| crystal | symmetry | case | theory | E<sub>strain</sub> [meV per atom] | σ (uniaxial, tension positive) [GPa] |
|---|---|---|---|---|---|
| MoSTe | R3m | +1% uniaxial strain along [1-100] | rVV10 | 0.938 | 1.359 |